Calculated properties

## Ti(cyclo[CCHCHCHCH])Cl3 adsorbed on Si-terminated TiSi(210) (axes b < c < a)
rev-vdW-DF2 results
remark: this method missed its lab check; a bond is so stretched that an adsorbate may be little more than its pieces
E_f (vs. Ti(s), CH4(g), HCl(g), H2(g)): -1.02 eV

## amorphous HfO2 surface with an OH density of 6.7 nm⁻², reaction O-H* + Hf(NMe2)4 → O-Hf(NMe2)3* + HNMe2 (Hf(NMe2)4 = tetrakis(dimethylamido)hafnium) at a full inhibitor layer of butanethiol (bound by BuSH + OH* → C4H9S* + H2O; 3.3 per nm²), less one molecule per cell,, in-plane cell area 1.19 nm²
HSE06-D3(BJ)//r²SCAN+rVV10 results
remark: not checked against measurements; one patch of a glass that a learned potential made
E(adsorbed products) − E(separated reactants): -1.93 eV

## second activated complex formed as HF breaks the Si–N bond of Si(NHSiH3)(NH2)2–NH2 (a cluster mimicking silicon nitride) in aqueous medium, 3 further explicit waters, etchant at 1 mol/L, associative path; at this point: Si-N breaks
B3LYP-D4/C-PCM results
Si–N distance to the leaving group: 2.913 angstrom
abs(ν_imag): 63 cm⁻¹

## (10-10) slab in vacuum with 6 cation layers cleaved from bulk wurtzite ZnO (space group P6_3mc), (2×1) surface cell, 2 × (O → NH) substitution per face per 34 Å²
r²SCAN+rVV10 results
remark: not checked against measurements; unsure, as the film's gap is nearly or fully closed in r2SCAN+rVV10; rough
triplet–singlet energy difference (positive when the singlet is lower): 1.8 eV

## CH2N* on Al/Rh-terminated RhAl(110)
rev-vdW-DF2 results
remark: this method missed its lab check
E_form (ref. CH4(g), NH3(g), H2(g)): 1.16 eV

## bare Cu(111), reaction HfI4 → HfI3* + I* at a full inhibitor layer of acetylacetone (enol) (bound by Hacac → C5H7O2* + ½ H2; 2.7 per nm²), 1.48 nm² cell, gas at 10 Pa
transition-state theory on r²SCAN+rVV10 results
remark: not checked against measurements; from a constrained structure, not a true saddle; the inhibitors move aside, over an unknown barrier; the rate leaves out the wait in a deeper state, so may be far too fast; the top may be a constrained point on the way into the layer; with estimated vibrations
log10 of the site-normalised net rate (s⁻¹) at 150 °C, parallel reactions not considered: 0.5
log10 of the site-normalised net rate (s⁻¹) at 250 °C, parallel reactions not considered: 0.0
log10 of the site-normalised net rate (s⁻¹) at 350 °C, parallel reactions not considered: -0.3

## non-crystalline In–Ga–Zn oxide with [In]:[Ga]:[Zn] = 3:1:1, In atom (bonded to 6 O at 2.06 to 2.31 Å), quenched structure 2, no defects
HSE06 on r²SCAN geometries results
remark: such values missed their lab check, which had only other elements; a learned potential made the glass
QCC C_Q for In-115: 87 MHz

## amorphous InGaO_x (In/Ga = 1/5), In atom (with a share of the trapped electrons; neighbours O at 2.14, 2.26, 2.36 and 2.56 Å; nearest metal Ga at 2.58 Å; 4.13 Å from the defect) at interstitial H (charge -1; as a hydroxyl; nearest metals Ga at 2.6 Å, Ga at 2.6 Å, Ga at 2.7 Å, Ga at 2.8 Å and Ga at 2.8 Å)
r2SCAN results
remark: a learned potential made the glass; metals trap two of the electrons, and in HSE06 such forms are almost never as stable as charge +1; includes a lasting rearrangement of the glass
change in s-orbital occupation in the atomic sphere relative to the same atom in the defect-free structure: 0.17

## β-trisilicon tetranitride in P6_3/m, substitutional Al impurity at the Si site (AlSi)
r2SCAN results
unpaired electron count at charge 0: 1
unpaired electron count at charge -1: 0.0
on-site magnetic moment of Al in the 0 charge state, integrated over the PAW sphere: -0.01 μB

## gas-phase dissociation Htfac → tfac + H, parent molecule: trifluoroacetylacetone (enol), tfac: the neutral radical of the trifluoroacetylacetonato ligand
PBE0-D3(BJ)//ωB97X-D3(BJ) results
remark: not checked against measurements
D_0: 4.00 eV

## SiH3CH3* → CH3* + SiH3* on Si-terminated IrSi(011) (lattice parameters b < a < c)
r²SCAN+rVV10//rev-vdW-DF2 results
remark: the same calculation in rev-vdW-DF2 missed its lab check; it probably has a faster way to split; further bonds break past the saddle
E_TS − E_IS, with the adsorbed reactant as initial state: 1.50 eV
transition-state energy referenced to the vapour-phase reactant: 1.01 eV

## Ba2TiO4 member of the Ruddlesden-Popper homologous series, (001)-oriented film under -2% biaxial strain, space group I4/mmm
r²SCAN+rVV10 results
remark: not checked against measurements
effective coordination number of Ti: 6
maximum displacement d_max of Ti from its ideal site: 0.00 angstrom
maximum displacement d_max of O from its ideal site: 0.09 angstrom